Computed values

Within DFT-r2SCAN, a neutral Hg vacancy in MnHgSe2 [P63/mmc] (32-atom cell) is found to have an average outward displacement of the defect's nearest neighbors of 0.001 Å and a largest host-atom relaxation distance of 0.022 Å.